When gaseous 2-C4F6⁺ (doublet, cation of: hexafluoro-2-butyne) is calculated with ωB97X-D3(BJ), the highest carbon atomic spin population (Hirshfeld) is 0.45.

We ran LAK on r²SCAN geometries on an In atom (bonded to 6 O; 3.08 Å from the defect) at interstitial H (charge +1; as a hydroxyl; nearest metals Ga at 2.4 Å, In at 2.7 Å, Ga at 3.0 Å, Ga at 3.0 Å and In at 3.1 Å) in amorphous indium gallium oxide with an atomic In:Ga ratio of 1:1 (remark: such values missed their lab check, which had only other elements; a learned potential made the glass) and found that its C_Q (e²qQ/h) of ¹¹⁵In is 172 MHz.

When the reaction Ta(NH2)Cl4* → Ta(NH2)Cl3* + Cl* on N-terminated ε-TaN(10-11) is calculated with harmonic transition-state theory on optB88-vdW//rev-vdW-DF2 (remark: the same calculation in rev-vdW-DF2 missed its lab check on barriers; a bond is so stretched that an adsorbate may be little more than its pieces), the log10 of the rate constant of the forward reaction in s⁻¹ at 200 °C is 11.8, the log10 of the rate constant of the forward reaction in s⁻¹ at 300 °C is 11.9 and the log10 of the rate constant of the forward reaction in s⁻¹ at 400 °C is 12.0.

We ran rev-vdW-DF2 on AlH(CH<sub>3</sub>) adsorbed on the Al-terminated (001) face of θ-CuAl<sub>2</sub> after copper preadsorption to 21.9 atoms per nm² (1.46 nm² cell) (remark: this method missed its lab check on clean surfaces; the surface itself rearranges; a bond is so stretched that an adsorbate may be little more than its pieces; the layer rearranges into a lower form than its reference; an adsorbed state may be short-lived; the layer has a lower arrangement that the search missed; the layer is metastable) and found that its reaction energy for formation from Al(s) and CH<sub>4</sub>(g) is -0.99 eV and its coverage-induced change in adsorption energy from the clean surface (positive if weaker) is -0.99 eV.